| Formula | Symmetry | Case | Theory | Result |
|---|---|---|---|---|
| NaAgS | Cmme, no. 67 | - | SevenNet-0 (machine-learned potential) | lowest optical phonon at the zone centre (negative if imaginary) 39.58 cm⁻¹ |
| Ca2ZnSn | Fm-3m, no. 225 | with the lattice vectors of Ca2HgSn | GGA-PBEsol | reflectance at 589 nm 51.78 %; refractive index at 589 nm 2.543; extinction coefficient at 589 nm 2.923; refractive index at 193 nm 0.720; extinction coefficient at 193 nm 1.346 |
| Fe3Pd | Cmmm, no. 65 | - | LDA | density of states within about 0.2 eV of the Fermi level 0.926 states/eV per atom; mean Fermi velocity 3.198 10⁵ m/s; spin polarisation near the Fermi level -22.40 %; largest spin moment on one atom 2.639 μB |
| Hf3FeCo2 | P-3m1, no. 164 | [11-20]–[1-100] shear strain: +4.5% | GGA-PBEsol | density of states within about 0.4 eV of the Fermi level 0.789 states/eV per atom; spin polarisation near the Fermi level 8.91 %; largest spin moment on one atom 0.806 μB; energy relative to the unstrained cell 6.424 meV/atom; shear stress 2.998 GPa |